Calculated properties

Crystal, Symmetry, System, Theory, Remark, Result
an extra Sb atom in amorphous Ru72B28, -, "relaxed from the largest voids, mean over sites", RPBE on r2SCAN geometries, not checked against measurements; a learned potential made the glass, E_sol (ref. bulk Sb) 1.21 eV
Ca/Zr co-substituted wurtzite AlN with cation-site fractions of 16.7% Ca and 16.7% Zr, -, "(0001) film at -1% biaxial strain, one quasi-random Al32Ca8Zr8N48 cell, uniform polarization reversal through the layered hexagonal structure", PBEsol, not checked against measurements, "energy barrier for polarization reversal 321.7 meV per formula unit; energy of the polarization-reversed state with respect to the starting state, for a fixed dopant arrangement -14.9 meV per formula unit; ferroelectric polarization Ps along c, half of the total reversal 2P_s 116.0 μC/cm²"
amorphous InGaZnO_x (In/Ga/Zn molar ratio 2/1/2), -, "Ga atom (bonded to 4 O; 2.92 Å from the defect) at interstitial H (charge -1; as H on metal; nearest metals Zn at 1.6 Å, Ga at 2.9 Å, In at 3.0 Å, Zn at 3.0 Å and In at 3.5 Å)", LAK on r2SCAN geometries, "such values missed their lab check; a learned potential made the glass; usually not the lowest form at this charge; the sign means little, as η is near 1", gallium-71 quadrupolar coupling C_Q -20.3 MHz
GaMe3 adsorbed on α-cristobalite SiO2(101) with 4.9 Si-H per nm², -, "coverage 0.61 per nm², intact", HSE06-D3//r2SCAN+rVV10, not checked against measurements, "E_slab+ads − E_slab − E_ads,free -0.53 eV"
selenium-doped AlSb (F-43m) with a dopant concentration of 2.7×10²⁰ atoms/cm³ (1.56% of the antimony replaced), -, "periodic array of neutral dopants, at the undoped r2SCAN+rVV10 lattice", r2SCAN, not checked against measurements, average linear lattice strain if the cell were allowed to relax -0.089 %; relative change in lattice parameter per unit dopant concentration -3.32 Å^3; calculated change in Eg due only to the lattice strain from the dopants -0.004 eV
ferroelectric orthorhombic HfO₂, -, "point defect Ta_Hf, charge -2, spin 1/2, about C1 symmetry, nucleus: O with 2 Hf at 2.03 to 2.10 Å and 1 Ta at 2.08 Å, 2.08 Å from the atom with the most spin", r2SCAN on HSE06 geometries, this charge is never the stable one; the electron may be partly the host's own; in a test radical the isotropic part was over 25% off the all-electron value, ¹⁷O hyperfine coupling (Axx + Ayy + Azz)/3 -4.88 MHz; electron–nuclear dipolar coupling constant T for ¹⁷O (A∥ = A_iso + 2T) -5.02 MHz
first intermediate in the aqueous cleavage of the Si-N bond of Si(NH2)2(OH)-N(SiH3)2 (a cluster model of silicon nitride) by F⁻ with NH4⁺, -, "3 further explicit waters, etchant at 1 mol/L, its parts already together, associative path; at this point: adduct", B3LYP-D4/C-PCM, -, distance between the central Si and the leaving N 1.769 Å; Si–F distance to the incoming group 1.715 Å; bond angle between the newly attached and departing groups 96 deg
"P/TiN(111) (Ti-terminated, clean), single adatom", -, -, rev-vdW-DF2, not checked against measurements, adatom binding energy relative to the free atom (negative = bound) -5.867 eV
"In₂O₃(111) (bixbyite), fluorinated with 10.1 F atoms per nm²", -, "etch step *InF4 + HCl(g) → *InF4-Cl + H (on 1 F) (HCl splitting its H-Cl bond), 1.78 nm² cell", r2SCAN+rVV10, "not checked against measurements; a barrierless path may exist; other bonds change too; the product isn't quite the equation's; the surface has many forms, and lower ones may exist", reverse activation energy 0.36 eV
gaseous SiF3(hfac), -, name: trifluoro(hexafluoroacetylacetonato)silane, G0W0@ωB97X-D3(BJ)//ωB97X-D3(BJ), not checked against measurements, "negative of the energy of occupied level 23 relative to vacuum, counted from the highest, degenerate levels grouped 27.0 eV; negative of the energy of occupied level 24 relative to vacuum, counted from the highest, degenerate levels grouped 34.1 eV; negative of the energy of occupied level 25 relative to vacuum, counted from the highest, degenerate levels grouped 37.9 eV; negative of the energy of occupied level 26 relative to vacuum, counted from the highest, degenerate levels grouped 38.8 eV; negative of the energy of occupied level 27 relative to vacuum, counted from the highest, degenerate levels grouped 38.9 eV"
cubic InP, F4̄3m, "P_In-P_In pair, charge +1, spin 1/2, about C1 symmetry, nucleus: P with 1 P at 2.23 Å and 3 In at 2.59 to 2.64 Å, 4.1 Å from the atom with the most spin", DD-PBE0 on HSE06 geometries, this charge is never the stable one; the isotropic part lacks core polarization, A_iso(³¹P) 87.0 MHz; ³¹P dipolar HFC A_dip (A∥ = A_iso + 2A_dip) 19.5 MHz
one adsorbed Ga atom on the bare (110) surface of GaAs, -, -, transition-state theory on HSE06//r2SCAN+rVV10 with r2SCAN+rVV10's prefactor, "the same calculation in r2SCAN+rVV10 missed its lab check on barriers; only a scale, as the barrier is under 3 kT", hop frequency per pathway in the easiest direction at 400 °C 1.3e+11 s⁻¹
excess Ir atom in non-crystalline TiSi₂O₆, -, "charge +2, Fermi level at mid-gap, mean over cells' lowest sites", r2SCAN, not checked against measurements; a learned potential made the glass; the glass settled further in some cells, E_sol (ref. bulk Ir) 3.50 eV; formation energy with μ_Ir set to the energy of an isolated Ir atom -3.60 eV
"hydroxylated monoclinic ZrO2(-111), with 4.5 bridging OH per nm²", -, "ordered monolayer of the silanetriol C12H28O3Si (O-H* + R-Si(OH)3 → O-Si(OH)2R* + H2O, R = dodecyl), 4.51 molecules per nm², 2 per cell", rev-vdW-DF2, this kind of calculation missed its lab check; such tilts were far too large; the silanes aren't cross-linked; includes a rearrangement of the surface, average chain tilt angle with respect to the surface normal 39 deg
Si, Fd3̄m, "90° Shockley partial dislocation with an Ag interstitial, Burgers vector 1/6⟨112⟩, line along ⟨110⟩, glide plane (111), core structure: glide set, with the single-period reconstruction, one defect per 15.4 Å of line", r2SCAN, not checked against measurements, "ε(+1/0) − E_VBM,bulk at the core 0.50 eV"
amorphous InGaZnO_x (In/Ga/Zn molar ratio 4/1/1), -, "O atom (bonded to 2 In and 1 Ga; 3.69 Å from the defect) at interstitial H (charge -1; as a hydroxyl; nearest metals Zn at 2.5 Å, In at 2.5 Å, In at 2.7 Å, In at 2.8 Å and In at 3.0 Å)", r2SCAN, "not checked against measurements; a learned potential made the glass; metals trap two of the electrons, and in HSE06 such forms are almost never as stable as charge +1; includes a lasting rearrangement of the glass; without the cell's charged background, about 0.2 eV higher per unit of positive charge; with the core hole its sign may differ", "initial-state ΔBE(O 1s) vs. the O mean in the defect-free film 0.16 eV; O 1s binding energy shift without final-state effects, relative to the same atom in the absence of the defect 0.08 eV"